compound; system; theory; remark; result
otherwise H-terminated Si(001)-(2×1); reaction GeCl4(g) → GeCl3* + Cl* (dissociative adsorption) at the two atoms of one dimer (bare Si and bare Si), 2.36 nm² supercell; transition-state theory on r2SCAN+rVV10; this method missed its lab check on barriers; "log10 of the reaction rate per free site in s⁻¹ from the gas at 1 Torr and 400 °C 2.4; log10 of the reaction rate per free site in s⁻¹ from the gas at 1 Torr and 600 °C 2.3; log10 of the reaction rate per free site in s⁻¹ from the gas at 1 Torr and 800 °C 2.3; log10 of the reaction rate per free site in s⁻¹ from the gas at 1 Torr and 1000 °C 2.3; base-10 logarithm of the rate constant (s⁻¹) at 400 °C, with the adsorbed state as the initial state 10.7; base-10 logarithm of the rate constant (s⁻¹) at 600 °C, with the adsorbed state as the initial state 11.1"
F-terminated α-quartz SiO2(0001) (9.7 F/nm²); etch step (*O)2SiF2 + CF4(g) → (*O)SiF3 + *OCF3 (CF4 breaking the Si-O back bond), cell area 1.44 nm²; transition-state theory on HSE06-D3(BJ)//r2SCAN+rVV10 with a CCSD(T) cluster correction; r2SCAN+rVV10 missed its lab check on barriers; "log10 of the reaction rate per free site in s⁻¹ from the gas phase at 1 Torr and 25 °C -69.5; log10 of the reaction rate per free site in s⁻¹ from the gas phase at 1 Torr and 250 °C -39.2; log10 of the reaction rate per free site in s⁻¹ from the gas phase at 1 Torr and 600 °C -22.9; log10 of the forward rate constant (s⁻¹) at 25 °C, starting from the adsorbed reactant -61.1"
clean Si0.5Ge0.5(001)-(2×1) surface of a layer commensurate with the silicon lattice (−2.0% in-plane strain); reaction GeH4(g) → GeH3* + H* (dissociative adsorption) at the two atoms of one dimer (bare Ge and bare Ge), 2.36 nm² supercell; transition-state theory on rev-vdW-DF2//r2SCAN+rVV10; "r2SCAN+rVV10 missed its lab check on barriers; one random arrangement of the alloy"; "log10 of the reaction rate per free site in s⁻¹ from the gas at 1 Torr and 400 °C -0.4; log10 of the reaction rate per free site in s⁻¹ from the gas at 1 Torr and 600 °C 0.5; log10 of the reaction rate per free site in s⁻¹ from the gas at 1 Torr and 800 °C 1.1; log10 of the reaction rate per free site in s⁻¹ from the gas at 1 Torr and 1000 °C 1.5; base-10 logarithm of the rate constant (s⁻¹) at 400 °C, with the adsorbed state as the initial state 7.0; base-10 logarithm of the rate constant (s⁻¹) at 600 °C, with the adsorbed state as the initial state 8.2"